At the LDA level, simple cubic selenium shows an electronic DOS in a window of about ±0.4 eV centered on the Fermi energy of 0.479 states/eV per atom.
At the LDA level, ZrTiInN in P$\bar{6}$m2 shows an electronic DOS in a window of about ±0.4 eV centered on the Fermi energy of 0.507 states/eV per atom.
According to PBEsol, HfZrTi$_{4}$N$_{6}$ in C2/m has an electronic DOS in a window of about ±0.4 eV centered on the Fermi energy of 0.399 states/eV per atom.
At the PBE level, neutral lithium on the titanium site (LiTi) in LiTi$_{2}$O$_{4}$ in I4$_{1}$/amd (supercell size: 28 atoms) shows an electronic DOS in a window of about ±0.4 eV centered on the Fermi energy of 0.161 states/eV per atom.
According to LDA, a neutral indium vacancy defect (VIn) (next to 3 As and 3 P) in In$_{3}$P$_{2}$As in P$\bar{3}$m1 (supercell size: 24 atoms) (remark: doubtful) has an electronic DOS in a window of about ±0.4 eV centered on the Fermi energy of 0.550 states/eV per atom.
At the PBEsol level, germanium substituting for silicon (GeSi) (next to 4 Si and 4 Zr) in zirconium disilicide in Cmcm (Ge doping level: 12.5%) (remark: doubtful: the k-mesh, or the interpolation on it, may be too coarse) shows an electronic DOS in a window of about ±0.4 eV centered on the Fermi energy of 0.262 states/eV per atom.
According to PBE, the (010) facet of orthorhombic nickel germanide (3.5 Å thick film) has an electronic DOS in a window of about ±0.4 eV centered on the Fermi energy of 0.667 states/eV per atom.
According to PBEsol, FeCoPtNi in Pm has an electronic DOS in a window of about ±0.4 eV centered on the Fermi energy of 1.087 states/eV per atom, a spin polarization near E$_{F}$ of -41.11 % and a maximum spin magnetic moment on a single atom of 2.753 μ_B.
At the PBEsol level, silver tin diselenide in R$\bar{3}$m shows an electronic DOS in a window of about ±0.4 eV centered on the Fermi energy of 0.278 states/eV per atom.
According to PBEsol, a neutral silver vacancy defect (VAg) (site 2 of 2) in MgAg$_{3}$ in I4/mmm (supercell size: 32 atoms) has an electronic DOS in a window of about ±0.4 eV centered on the Fermi energy of 0.289 states/eV per atom.
According to PBEsol, HfNbAl$_{6}$ in C2/m has an electronic DOS in a window of about ±0.4 eV centered on the Fermi energy of 0.275 states/eV per atom.
At the r2SCAN level, C15 LaNi2 in Fd-3m shows an electronic DOS in a window of about ±0.4 eV centered on the Fermi energy of 0.637 states/eV per atom.
According to r2SCAN+rVV10, ordered Sn$_{0.375}$Si$_{0.125}$Ge$_{0.5}$ in P3m1 has an electronic DOS in a window of about ±0.4 eV centered on the Fermi energy of 0.066 states/eV per atom.
According to PW91, Ge substituting for Si in ZrCuSiAs in P4/nmm (under +2% of biaxial strain in the (001) plane (on the ordered crystal's own axes), 25% Ge) has an electronic DOS in a window of about ±0.4 eV centered on the Fermi energy of 0.212 states/eV per atom.
According to rev-vdW-DF2, a neutral tungsten self-interstitial (W$_\text{i}$) in Nb$_{2}$WMoSe$_{8}$ in Pmm2 (supercell size: 24 atoms) has an electronic DOS in a window of about ±0.4 eV centered on the Fermi energy of 0.407 states/eV per atom.
At the revPBE level, arsenic substituting for carbon (AsC) in Si$_{7}$C in P$\bar{4}$3m (site fraction 1/4) (remark: doubtful) shows an electronic DOS in a window of about ±0.4 eV centered on the Fermi energy of 0.111 states/eV per atom.
According to r2SCAN, Nb$_{2}$WMoS$_{8}$ in Pmm2 has an electronic DOS in a window of about ±0.4 eV centered on the Fermi energy of 0.401 states/eV per atom.
According to LDA, TiMoN$_{2}$ in P$\bar{6}$m2 has an electronic DOS in a window of about ±0.4 eV centered on the Fermi energy of 0.344 states/eV per atom.
At the PBE level, BaCoO2 in P3121 shows an electronic DOS in a window of about ±0.4 eV centered on the Fermi energy of 0.582 states/eV per atom, a spin polarization near E$_{F}$ of -71.45 % and a maximum spin magnetic moment on a single atom of 2.371 μ_B.
According to WC, hcp titanium (at a (0001) biaxial strain of +1.6%) has an electronic DOS in a window of about ±0.4 eV centered on the Fermi energy of 1.213 states/eV per atom.
At the PBEsol level, Pd$_{2}$Ni$_{2}$SiGe$_{3}$ in Pm shows an electronic DOS in a window of about ±0.4 eV centered on the Fermi energy of 0.329 states/eV per atom.
At the PBE+D3(BJ) level, Pt$_{2}$S$_{2}$SeTe in Pm shows an electronic DOS in a window of about ±0.4 eV centered on the Fermi energy of 0.254 states/eV per atom.
At the PBE level, palladium substituting for nickel (PdNi) in nickel monoaluminide in Cmmm (-2% equibiaxial strain parallel to (110), Pd doping level 6.25%) shows an electronic DOS in a window of about ±0.4 eV centered on the Fermi energy of 0.421 states/eV per atom.
According to PBEsol, phosphorus substituting for carbon (PC) (next to 6 Zr) in ordered Hf$_{0.6}$Zr$_{0.4}$C in R$\bar{3}$m (P doping level: 20%) has an electronic DOS in a window of about ±0.4 eV centered on the Fermi energy of 0.178 states/eV per atom.
According to rSCAN, a neutral molybdenum vacancy defect (VMo) (site 2 of 2) in SnMoS$_{2}$Se$_{2}$ in P3m1 (supercell size: 36 atoms) has an electronic DOS in a window of about ±0.4 eV centered on the Fermi energy of 0.309 states/eV per atom.
According to PBEsol, HfZr$_{5}$N$_{6}$ in C2/m has an electronic DOS in a window of about ±0.4 eV centered on the Fermi energy of 0.304 states/eV per atom.
At the r2SCAN+D3(BJ) level, a neutral tantalum vacancy defect (VTa) (next to 3 S and 3 Se) in Ta$_{2}$Mo$_{2}$SSe$_{7}$ in P3m1 (supercell size: 36 atoms) shows an electronic DOS in a window of about ±0.4 eV centered on the Fermi energy of 0.268 states/eV per atom.
At the LDA level, hcp magnesium in P6$_{3}$/mmc (remark: doubtful) shows an electronic DOS in a window of about ±0.4 eV centered on the Fermi energy of 0.347 states/eV per atom.
At the PBE level, C substituting for N (site 1 of 4) in Nb3Mo3N4 in P4mm (25% C) shows an electronic DOS in a window of about ±0.4 eV centered on the Fermi energy of 0.450 states/eV per atom.
According to PBEsol, a neutral B vacancy (site 3 of 3) in hP12-WB2 in P63/mmc (48-atom cell) has an electronic DOS in a window of about ±0.4 eV centered on the Fermi energy of 0.277 states/eV per atom.
According to SCAN, CaPd$_{3}$O$_{4}$ in Pm$\bar{3}$n has an electronic DOS in a window of about ±0.4 eV centered on the Fermi energy of 0.154 states/eV per atom.
According to LDA, a neutral nitrogen self-interstitial (N$_\text{i}$) in Zr$_{3}$CN$_{2}$ in P$\bar{3}$m1 (supercell size: 36 atoms) has an electronic DOS in a window of about ±0.4 eV centered on the Fermi energy of 0.266 states/eV per atom.